- thorium hafnium oxide (ThHfO₄) in C2/c: r2SCAN meta-GGA density 9.68 g/cm³, energy above competing phases 52 meV/atom, cohesive energy 7.89 eV/atom
- aluminum zirconium fluoride (AlZrF₇) in Cmme, temperature: 300: Boltzmann equation in PET-MAD, on a structure that the potential relaxed and DFT didn't mean lattice thermal conductivity at 300 K by the Boltzmann equation in a learned potential 6.60 W/(m K), lattice thermal conductivity in its best direction at 300 K by the Boltzmann equation in a learned potential 8.33 W/(m K), lattice thermal conductivity in its worst direction at 300 K by the Boltzmann equation in a learned potential 5.14 W/(m K), ratio of the best direction's lattice thermal conductivity to the worst's at 300 K by the Boltzmann equation in a learned potential 1.62, mean lattice thermal conductivity with one isotope of each element at 300 K by the Boltzmann equation in a learned potential 6.62 W/(m K), mean width of the phonons, as a share of their frequency, at 300 K by the Boltzmann equation in a learned potential 2.5 %
- Li₂SrSiO₄ in P3₁21: r2SCAN meta-GGA static dielectric constant 7.8
- HoCuPH in P4/nmm: r2SCAN meta-GGA Seebeck coefficient without doping at 300 K on which both models of scattering agree -24 μV/K
- potassium copper sulfide (KCu₂S₂) in I4/mmm: r²SCAN, from the optical spectrum plasma energy of the free electrons 2.55 eV
- MgMo₃SeS₃ in P1̄: r2SCAN meta-GGA net magnetic moment 0.00 μB/atom
- potassium platinum telluride (K₂PtTe₂) in Immm: derived from perturbation theory for the dielectric response (r²SCAN) largest principal refractive index 3.09, mean Born charge of Pt 0.10 e
- cesium samarium hafnium oxide (CsSmHf₂O₆) in Pmc2₁: r2SCAN meta-GGA density 8.70 g/cm³, energy above competing phases 55 meV/atom